Ga₂S₃ (R-3), (11-20) surface, 12.4 Å film by HSE06@PBE (remark: doubtful: the cells may differ in a second way, such as a distortion that only some of them made, so their differences needn't come from the stated change) -> E_vac − E_VBM 7.0 eV
CaMg₂Sb₂ (P-3m1), (0001) surface, 7.5 Å film by DFT (r2SCAN) -> E_vac − E_VBM 4.1 eV
MgHf₂O₅ (Cmcm), (001) surface, 15.5 Å film by DFT-PBEsol -> E_vac − E_VBM 5.4 eV
HfSSe, 2D sheet by DFT (r2SCAN) (remark: doubtful) -> E_vac − E_VBM 6.1 eV
CsHClF (Ima2), (010) surface, 3.4 Å film by DFT-PBEsol -> E_vac − E_VBM 6.6 eV
Mg2SnSiN4 (I-4), (100) surface, 4.7 Å film by DFT-PBEsol -> E_vac − E_VBM 4.4 eV
GeSiO₄ (P-42₁m), (100) surface, 4.3 Å film by PBE0@PBE -> E_vac − E_VBM 10.4 eV
molysite (FeCl₃), 2D sheet, 2 layers by r2SCAN+rVV10 (remark: not the ground state) -> E_vac − E_VBM 7.9 eV
2H-CdI₂ (P-3m1), 2D sheet, 4 layers by PBE+D3(BJ) -> E_vac − E_VBM 6.2 eV
SnGe4Se2Te3 (Cm), (010) surface, 8.2 Å film by DFT-PBEsol -> E_vac − E_VBM 4.7 eV
m-HfO₂, (001) surface, 10.5 Å film by HSE06@PBE -> E_vac − E_VBM 8.4 eV
BiSbS₃ (P2₁/m), 2D sheet, 2 layers by r2SCAN+D3(BJ)-ATM -> E_vac − E_VBM 6.0 eV
GaAlInP₃ (P3m1), (11-20) surface, 7.9 Å film by r2SCAN+D3(BJ)-ATM -> E_vac − E_VBM 5.7 eV
Si2N2O (Cmc21), (010) surface, 8.3 Å film by DFT-PBE -> E_vac − E_VBM 6.5 eV
CsGaS₂-mC16, (001) surface, 11.0 Å film by DFT-PBE -> E_vac − E_VBM 5.2 eV
GaBN₂ (R3m), (11-20) surface, 5.8 Å film by DFT-PBEsol -> E_vac − E_VBM 5.4 eV
WMoSe₄ (Pmma), 2D sheet, 1 layer by rev-vdW-DF2 -> E_vac − E_VBM 5.4 eV
NaInO2 (R-3m), (10-10) surface, 5.7 Å film by HSE06@PBE -> E_vac − E_VBM 7.1 eV
CdBeSeTe (P3m1), (11-20) surface, 12.5 Å film by DFT (LDA) -> E_vac − E_VBM 5.7 eV
cubic Li₂S, (111) surface, 6.6 Å film by HSE03 -> E_vac − E_VBM 5.3 eV
Cd₅S₃Se₂ (R3m), (11-20) surface, 4.2 Å film by DFT-PBE -> E_vac − E_VBM 5.9 eV
γ-AlH₃, (010) surface, 3.7 Å film by revPBE+D3(BJ) -> E_vac − E_VBM 5.9 eV
Al₄SiO₈ (C2/m), (001) surface, 14.8 Å film by DFT-PBEsol -> E_vac − E_VBM 6.6 eV
Bi₂OSe₂ (P4/nmm), (100) surface, 4.0 Å film by DFT-PBEsol -> E_vac − E_VBM 5.5 eV
Ga₅As₄Sb (Imm2), (100) surface, 4.1 Å film by DFT-PBEsol -> E_vac − E_VBM 5.2 eV
Mg₃ZnO₄ (R-3m), (11-20) surface, 7.5 Å film by vdW-DF-C09 -> E_vac − E_VBM 4.4 eV
marcasite FeTe2 (Pnnm), (001) surface, 7.8 Å film by DFT (r2SCAN) (remark: doubtful) -> E_vac − E_VBM 4.9 eV
BaClBr (P4/nmm), (100) surface, 7.4 Å film by PBE0@PBE -> E_vac − E_VBM 8.4 eV
Ga₃AlP₃As (Cm), (010) surface, 3.9 Å film by DFT-PBEsol -> E_vac − E_VBM 5.6 eV
tetragonal BaO2 (I4/mmm), (001) surface, 13.7 Å film by HSE06@PBE -> E_vac − E_VBM 5.7 eV
MnZnCl₄ (C2/m), 2D sheet, 2 layers by vdW-DF -> E_vac − E_VBM 6.4 eV
InGaSSe (R3m), 2D sheet, 1 layer by rev-vdW-DF2 (remark: doubtful) -> E_vac − E_VBM 6.6 eV